Simulation summary

Compound; Symmetry; Theory; Density of states within about 0.4 eV of the Fermi level [states/eV per atom]
VTaNbC3; P3m1; DFT-LDA; 0.448